Simulation summary

formula  space group  system  theory  remark  result  experimental value
InAsO4 (indium(III) arsenate)  No. 141  -  r²SCAN+rVV10  -  hole mass (harmonic mean over directions) 3.133 m_e  -
SrIrNiZn  -  (11-20) film, about 8 Å thick, with Pt for the outermost Ir  HSE06 hybrid DFT  -  calculated band gap 0.0 eV  -
IrRhNi2 (100) surface  No. 119  t_film = 7.2 Å  HSE06 hybrid DFT  -  work function 5.2 eV  -
InGa2As2Sb  I-4m2  (100) surface, 10.5 Å film  HSE06 hybrid DFT  -  calculated band gap 1.1 eV  -
MgLaAgSi2 (100) surface  No. 119  t_film = 8.5 Å  DFT (PBEsol)  -  surface energy 1.3 J/m²  -
Hf2TiNbSi8  No. 21  -  DFT (PBEsol)  -  density of states within about 0.4 eV of the Fermi level 0.265 states/eV per atom  -
Ca2RuPt3Si4  P-4m2  neutral Pt vacancy (5-fold site), 30-atom cell  r²SCAN+SOC  -  density of states within about 0.4 eV of the Fermi level 0.344 states/eV per atom  -
Mg2Zn5STe6  R3m  neutral Te vacancy (site 6 of 6), 42-atom cell, from the pure elements  HSE06 hybrid DFT  doubtful: the cells may differ in a second way, such as a distortion that only some of them made, so their differences needn't come from the stated change  formation energy 3.3 eV  -
CoPt4Ni3Si8  No. 6  Va_Pt (q = 0) (site 1 of 4), 32-atom supercell, referenced to the pure elements  DFT-LDA  doubtful: it includes the strain energy of another functional's geometry  formation energy 2.4 eV  -
BaTeO4  P21/c  H substituting for O (site 3 of 4), 1 in 32  r²SCAN+D3(BJ)-ATM  doubtful: it includes the strain energy of another functional's geometry  substitution energy 3.7 eV  -
NbW3Mo2 (101) surface  No. 123  t_film = 12.0 Å  rev-vdW-DF2  doubtful: it includes the strain energy of another functional's geometry  surface energy 3.7 J/m²  -
RuRh2Pd (11-20) surface  No. 166  t_film = 6.7 Å  r2SCAN meta-GGA  -  mean distance to the nearest neighbour 2.571 Å; distance between the film's outermost nuclei 5.433 Å; shortest distance between two atoms 2.495 Å  -
Hf2Zr2S7Se  P3m1  neutral S vacancy (site 6 of 7), 48-atom cell  rVV10  doubtful: the moment doesn't fit the electron count, so bands are partly filled on this k-mesh  net spin moment of the cell 1.776 μB; largest spin moment on one atom 0.215 μB  -
cinnabar-type mercuric selenide  -  -  vdW-DF-C09  -  calculated widest gap near the Fermi level 0.737 eV; calculated gap between filled and empty levels 0.737 eV  HgSe (F-43m): band gap 0.0 eV (zero-gap material)
ordered In0.2Ga0.8N  No. 8  Va_Ga (q = 0) (site 3 of 4), 30-atom supercell  M05  -  calculated gap between filled and empty levels 1.411 eV; net spin moment of the cell 3 μB; largest spin moment on one atom 0.602 μB  -
Zr4RhGa  No. 97  -  r2SCAN meta-GGA  -  lattice constant a 6.679 Å; lattice constant c 5.356 Å; density 7.471 g/cm³; mean distance to the nearest neighbour 2.791 Å; shortest distance between two atoms 2.678 Å  -